Q: What does PBEsol on HSE06 bands with spin–orbit coupling give for YScIn2N4 (P4mm, No. 99)?
A: The electron mobility along the stress direction at 300 K is 0.001 cm²/Vs, the hole mobility μ_h at 300 K (averaged over directions) is 70.46 cm²/Vs, the in-plane (ab) hole mobility at 300 K is 49.74 cm²/Vs, the c-axis μ_p at 300 K is 111.9 cm²/Vs, the longitudinal hole mobility μ_h (along the stress, T = 300 K) is 111.9 cm²/Vs and the average hole mobility perpendicular to the stress at 300 K is 49.74 cm²/Vs.